Computed values

cubic Y2O3 (Ia-3), Zr on Y's site next to Zr on Y's site, in its lowest form at each charge | DD-r2SCAN (remark: not checked against measurements) | relaxation volume (charge 0): -9.6 Å³ | slope of the formation energy with tensile biaxial strain in the (001) plane (charge 0, minimum over orientations): 81 meV/% | slope of the formation energy with tensile biaxial strain in the (001) plane (charge 0, maximum over orientations): 114 meV/% | slope of the formation energy with tensile strain under uniaxial stress along [110] (charge 0, minimum over orientations): 7 meV/% | slope of the formation energy with tensile strain under uniaxial stress along [110] (charge 0, maximum over orientations): 66 meV/%
zinc-blende aluminum arsenide, Ru interstitial (Ruᵢ), in the lowest form on its migration path | HSE06 hybrid DFT (remark: not checked against measurements) | relaxation volume (charge 0): 5.5 Å³
zinc-blende gallium(III) arsenide (F4̄3m), pair made of a substitutional Sn impurity at the Ga site and a substitutional Cu impurity at the Ga site (Sn_Ga–Cu_Ga), in its lowest form at each charge | HSE06 hybrid DFT | relaxation volume (charge 0): 6.1 Å³ | slope of the formation energy with tensile biaxial strain in the (001) plane (charge 0, minimum over orientations): -67 meV/% | slope of the formation energy with tensile biaxial strain in the (001) plane (charge 0, maximum over orientations): -2 meV/% | slope of the formation energy with tensile strain under uniaxial stress along [110] (charge 0, minimum over orientations): -40 meV/% | slope of the formation energy with tensile strain under uniaxial stress along [110] (charge 0, maximum over orientations): 27 meV/%
diamond cubic silicon, Se-vacancy complex (V_Si–Se_Si), in its lowest form at each charge | HSE06 hybrid DFT (remark: the spin is unsure) | relaxation volume (charge 0): -10.2 Å³ | slope of the formation energy with tensile biaxial strain in the (001) plane (charge 0): 78 meV/% | slope of the formation energy with tensile strain under uniaxial stress along [110] (charge 0, minimum over orientations): 3 meV/% | slope of the formation energy with tensile strain under uniaxial stress along [110] (charge 0, maximum over orientations): 70 meV/%
polar orthorhombic hafnia (Pca2₁), pair made of a substitutional Y impurity at the Hf site and a substitutional Ta impurity at the Hf site (Y_Hf–Ta_Hf), in its lowest form at each charge | DD-r2SCAN (remark: not checked against measurements) | relaxation volume (charge -1, Fermi level at the valence band top): 6.2 Å³ | relaxation volume (charge -1, Fermi level at the conduction band bottom): 4.4 Å³
c-indium(III) oxide, pair made of an In vacancy and a substitutional Mg impurity at the In site (V_In–Mg_In), in its lowest form at each charge | r2SCAN meta-GGA (remark: not checked against measurements) | relaxation volume (charge 0): -1.0 Å³
α-quartz silicon dioxide (P3₂21), pair made of a substitutional C impurity at the Si site and a substitutional C impurity at the O site (C_Si–C_O), in its lowest form at each charge | r2SCAN meta-GGA (remark: not checked against measurements) | relaxation volume (charge +1, Fermi level at the valence band top): -17.5 Å³ | relaxation volume (charge +1, Fermi level at the conduction band bottom): -2.6 Å³
wurtzite gallium(III) nitride (P6₃mc), pair made of a substitutional P impurity at the N site and a substitutional As impurity at the N site (P_N–As_N), in its lowest form at each charge | DD-r2SCAN (remark: not checked against measurements) | relaxation volume (charge +1, Fermi level at the valence band top): 30.2 Å³ | relaxation volume (charge +1, Fermi level at the conduction band bottom): 36.3 Å³ | slope of the formation energy with tensile biaxial strain in the (001) plane (charge +1, Fermi level at the valence band top): -532 meV/% | slope of the formation energy with tensile strain under uniaxial stress along [100] (charge +1, Fermi level at the valence band top, minimum over orientations): -224 meV/% | slope of the formation energy with tensile strain under uniaxial stress along [100] (charge +1, Fermi level at the valence band top, maximum over orientations): -90 meV/%
4H-silicon carbide, pair made of a substitutional Sc impurity at the Si site and a substitutional Al impurity at the Si site (Sc_Si–Al_Si), in its lowest form at each charge | HSE06 hybrid DFT (remark: the pair may not be bound; not checked against measurements) | relaxation volume (charge -2, Fermi level at the valence band top): 13.9 Å³ | relaxation volume (charge -2, Fermi level at the conduction band bottom): 13.1 Å³ | slope of the formation energy with tensile biaxial strain in the (001) plane (charge -2, Fermi level at the valence band top): -355 meV/% | slope of the formation energy with tensile strain under uniaxial stress along [100] (charge -2, Fermi level at the valence band top, minimum over orientations): -142 meV/% | slope of the formation energy with tensile strain under uniaxial stress along [100] (charge -2, Fermi level at the valence band top, maximum over orientations): -140 meV/%
β-gallium(III) oxide (C2/m), pair made of a Ga vacancy and a substitutional Ti impurity at the Ga site (V_Ga–Ti_Ga), in its lowest form at each charge | DD-r2SCAN (remark: not checked against measurements) | relaxation volume (charge 0): -3.1 Å³
CuAu-type In₀.₅Ga₀.₅As, pair made of an In vacancy and a substitutional Sn impurity at the In site (V_In–Sn_In), an ordered alloy, in its lowest form at each charge | DD-r2SCAN (remark: the spin is unsure; not checked against measurements) | relaxation volume (charge 0): -21.6 Å³ | slope of the formation energy with tensile biaxial strain in the (001) plane (charge 0): 158 meV/% | slope of the formation energy with tensile strain under uniaxial stress along [100] of the tetragonal cell (charge 0, minimum over orientations): 56 meV/% | slope of the formation energy with tensile strain under uniaxial stress along [100] of the tetragonal cell (charge 0, maximum over orientations): 99 meV/%
wurtzite aluminum nitride (P6₃mc), pair made of a substitutional Zr impurity at the Al site and a substitutional Mg impurity at the Al site (Zr_Al–Mg_Al), in its lowest form at each charge | DD-r2SCAN (remark: not checked against measurements) | relaxation volume (charge +1, Fermi level at the valence band top): 13.6 Å³ | relaxation volume (charge +1, Fermi level at the conduction band bottom): 20.7 Å³ | slope of the formation energy with tensile biaxial strain in the (001) plane (charge +1, Fermi level at the valence band top): -301 meV/% | slope of the formation energy with tensile strain under uniaxial stress along [100] (charge +1, Fermi level at the valence band top, minimum over orientations): -109 meV/% | slope of the formation energy with tensile strain under uniaxial stress along [100] (charge +1, Fermi level at the valence band top, maximum over orientations): -106 meV/%
m-zirconium dioxide, pair made of a substitutional Ti impurity at the Zr site and a substitutional N impurity at the O site (Ti_Zr–N_O), in its lowest form at each charge | r2SCAN meta-GGA (remark: not checked against measurements) | relaxation volume (charge +3, Fermi level at the valence band top): -1.4 Å³ | relaxation volume (charge +3, Fermi level at the conduction band bottom): -1.0 Å³ | slope of the formation energy with tensile biaxial strain in the (001) plane (charge +3, Fermi level at the valence band top): 67 meV/% | slope of the formation energy with tensile strain under uniaxial stress along [100] (charge +3, Fermi level at the valence band top): 47 meV/%
zirconium monocarbide (Fm3̄m), O diffusing interstitially, at rest O takes a site of C and pushes that atom out, at the highest saddle for diffusion in three dimensions, O next to 1 C | r2SCAN meta-GGA (remark: rough, from a coarse k-mesh) | relaxation volume: 11.0 Å³
wurtzite zinc(II) oxide, pair made of a substitutional Na impurity at the Zn site and a substitutional Ag impurity at the Zn site (Na_Zn–Ag_Zn), in its lowest form at each charge | DD-r2SCAN (remark: not checked against measurements) | relaxation volume (charge 0): 11.7 Å³ | slope of the formation energy with tensile biaxial strain in the (001) plane (charge 0): -151 meV/% | slope of the formation energy with tensile strain under uniaxial stress along [100] (charge 0, minimum over orientations): -52 meV/% | slope of the formation energy with tensile strain under uniaxial stress along [100] (charge 0, maximum over orientations): -20 meV/%
θ-aluminum oxide, pair made of an Al vacancy and a substitutional Hf impurity at the Al site (V_Al–Hf_Al), in the lowest form on its migration path | r2SCAN meta-GGA (remark: a rival form or path lies close; not checked against measurements) | relaxation volume (charge -2, Fermi level at the valence band top): 10.6 Å³ | relaxation volume (charge -2, Fermi level at the conduction band bottom): -3.8 Å³